Computed values

Compound	Space group	Method	Formation energy [eV per atom]
monoclinic LiSrGaN2	C2/m	r²SCAN	-0.75
hexagonal RaGe3	P6_3/mmc	r²SCAN+rVV10	-0.34
cubic TiV4O12	P2_13	r²SCAN+U	-2.45
hexagonal La3Y2Pt3	P6_3/mcm	r²SCAN	-1.01
orthorhombic Li3PSe4	Pmn2_1	r²SCAN	-0.90
rhombohedral SnAs3	R-3m	r²SCAN	-0.04
monoclinic MgHgAs4	C2	r²SCAN	-0.18
hexagonal SrPtSb	P-6m2	r²SCAN	-1.08